{"formula": "Hf2Co2Cu", "sg": "P4/mbm", "case": "on the lattice of Hf2Co2Au", "xc": "DFT-r2SCAN", "second-order elastic constant C33 [GPa]": 178.1, "second-order elastic constant C44 [GPa]": 63.52, "Poisson's ratio νH in the Hill approximation": 0.363, "isotropic aggregate VP [km s⁻¹]": 4.048, "vt (polycrystal) [km s⁻¹]": 1.875, "ΘD (elastic) [K]": 251.5}
{"formula": "O6Si3Sn", "sg": "#146", "case": "in the unit cell of SnGe3O6", "xc": "r2SCAN+rVV10", "second-order elastic constant C33 [GPa]": 18.53, "second-order elastic constant C44 [GPa]": 9.88, "Poisson's ratio νH in the Hill approximation": 0.200}